Calculated properties

Within PBEsol, Sr$_{2}$TiSnO$_{6}$ (space group I4/m) is found to have a mean atomic volume of 12 Å³/atom.

In$_{3}$SbPAs (space group P3m1) was studied in PET-OMAD-S+D3(BJ) (machine-learned potential), where its K$_{0}$ equals 55 GPa.